tetragonal Co4In3Ge (cobalt indium germanide) in P4/mmm, tetragonal, 10 GPa; DFT-PBEsol; calculated E_g 0.0 eV
tetragonal Mo2Fe3Al intermetallic in P4/mmm, tetragonal; DFT-PBEsol; enthalpy of formation -0.1 eV atom⁻¹